crystal & space group & system & functional & result \\
\hline
In6MoO12 & R-3 & - & DD-RSH-CAM with spin-orbit coupling & offset of the lowest direct gap above the band gap calculated with DD-RSH-CAM 0.03 eV \\
Rb3GeTe3 & C2/c & (010) surface & r²SCAN+rVV10 & surface energy σ 0.28 J/m^2 \\